1. surface-hydroxylated m-HfO2(-111) (2.3 OH_t and 2.3 OH_br per nm²), O atom (in C6H14O2Ti; bonded to C and Ti) of the adsorbed product of the step O-H* + O-Ti(OiPr)3* → (O)2Ti(OiPr)2* + iPrOH (earlier: Ti(OiPr)4 binds at O-H and loses OiPr as iPrOH), adsorption density 0.76 nm⁻²: r2SCAN on r2SCAN+rVV10 geometries (remark: the product may have lower forms) Bader charge of O (ground state) -1.13 e, Bader charge of O (with the core hole, counting its charge) -0.69 e, adsorbate's gain of Bader electrons with the core hole (which overstates the charge transfer) 0.31